Task: estimate the PBEsol result for diffusion of the pair of substitutional C and a vacancy on Si sites along the (113) twin boundary in C54 TiSi2 (taking a as the shortest and c as the longest cell axis) (remark: not checked against measurements; may depend on the cell's width).
Answer: ΔE_seg (reference: same defect in bulk TiSi₂, negative = segregation favored) -2.57 eV